Computed values

Formula & Space group & Method & Result \\
\hline
α-strontium metatantalate & - & r2SCAN shifted to the HSE06 gap & refractive index at long wavelengths 2.05; electronic permittivity 4.22; refractive index at 589 nm 2.10; birefringence at long wavelengths 0.091; birefringence at 589 nm 0.108; Abbe number 31 \\
KNb13O33 & C2/m & r2SCAN shifted to the HSE06 gap & refractive index at long wavelengths 2.15; electronic permittivity 4.62; refractive index at 589 nm 2.23; birefringence at long wavelengths 0.075; birefringence at 589 nm 0.088; Abbe number 21 \\
Rb2PdTe2 & Immm & r2SCAN+rVV10 shifted to the HSE06 gap & refractive index at long wavelengths 2.58; electronic permittivity 6.64; refractive index at 589 nm 3.39; birefringence at long wavelengths 0.934; birefringence at 589 nm 2.207; onset of direct absorption at 1 per μm 2.19 eV \\
Cs2PdSe8 & I41/acd & r2SCAN+rVV10 shifted to the HSE06 gap & refractive index at long wavelengths 2.50; electronic permittivity 6.25; refractive index at 589 nm 2.89; birefringence at long wavelengths 0.228; birefringence at 589 nm 0.335; onset of direct absorption at 1 per μm 2.35 eV \\
alpha-platinum tetraiodide & - & r2SCAN+rVV10 shifted to the HSE06 gap & refractive index at long wavelengths 3.35; electronic permittivity 11.2; refractive index at 589 nm 4.69; birefringence at long wavelengths 0.144; birefringence at 589 nm 0.564; onset of direct absorption at 1 per μm 1.47 eV \\
Rb₃KTl₂F₆ & C2/m, No. 12 & r2SCAN shifted to the HSE06 gap & refractive index at long wavelengths 1.64; electronic permittivity 2.68; refractive index at 589 nm 1.66; birefringence at long wavelengths 0.009; birefringence at 589 nm 0.011; Abbe number 33 \\
RbIn₂MoF₈ & C2/m, No. 12 & r2SCAN+U shifted to the HSE06 gap & refractive index at long wavelengths 1.70; electronic permittivity 2.90; refractive index at 589 nm 1.81; birefringence at long wavelengths 0.266; birefringence at 589 nm 0.478; onset of direct absorption at 1 per μm 2.53 eV \\
Sr₂LuWO₆ & C2/m, No. 12 & r2SCAN+U shifted to the HSE06 gap & refractive index at long wavelengths 2.13; electronic permittivity 4.55; refractive index at 589 nm 2.22; birefringence at long wavelengths 0.034; birefringence at 589 nm 0.055; onset of direct absorption at 1 per μm 2.82 eV \\
ZnUF₆ & C2/m, No. 12 & r2SCAN+U shifted to the HSE06 gap & refractive index at long wavelengths 1.48; electronic permittivity 2.18; refractive index at 589 nm 1.49; birefringence at long wavelengths 0.004; birefringence at 589 nm 0.004; Abbe number 62 \\
KPrP4O12 & C2/c & r2SCAN shifted to the HSE06 gap & refractive index at long wavelengths 1.60; electronic permittivity 2.56; refractive index at 589 nm 1.61; birefringence at long wavelengths 0.028; birefringence at 589 nm 0.029; Abbe number 77 \\
Cs₃TlNp₂O₉ & P3̄m1, No. 164 & r2SCAN shifted to the HSE06 gap with spin–orbit coupling & refractive index at long wavelengths 2.23; electronic permittivity 4.95; refractive index at 589 nm 2.44; birefringence at long wavelengths 0.009; birefringence at 589 nm 0.074; onset of direct absorption at 1 per μm 2.13 eV \\
CoMnO₄ & C2/m, No. 12 & r2SCAN+U+rVV10 shifted to the HSE06 gap & refractive index at long wavelengths 2.67; electronic permittivity 7.13; refractive index at 589 nm 2.93; birefringence at long wavelengths 0.585; birefringence at 589 nm 0.700; onset of direct absorption at 1 per μm 2.55 eV \\
yttrium disulfide (YS₂) & P2₁/c, No. 14 & r2SCAN shifted to the HSE06 gap & refractive index at long wavelengths 2.86; electronic permittivity 8.19; refractive index at 589 nm 3.18; birefringence at long wavelengths 0.461; birefringence at 589 nm 0.739; onset of direct absorption at 1 per μm 2.74 eV \\
K₂BiInS₄ & P2/m, No. 10 & r2SCAN shifted to the HSE06 gap with spin–orbit coupling & refractive index at long wavelengths 2.57; electronic permittivity 6.60; refractive index at 589 nm 2.86; birefringence at long wavelengths 0.230; birefringence at 589 nm 0.343; onset of direct absorption at 1 per μm 2.49 eV \\
RbPbAuS₂ & Cmme, No. 67 & r2SCAN shifted to the HSE06 gap with spin–orbit coupling & refractive index at long wavelengths 2.59; electronic permittivity 6.69; refractive index at 589 nm 2.94; birefringence at long wavelengths 0.042; birefringence at 589 nm 0.096; onset of direct absorption at 1 per μm 1.62 eV \\
CmIBr2 & C2/m & r2SCAN+rVV10 shifted to the HSE06 gap & refractive index at long wavelengths 1.91; electronic permittivity 3.66; refractive index at 589 nm 1.96; birefringence at long wavelengths 0.064; birefringence at 589 nm 0.075; Abbe number 26 \\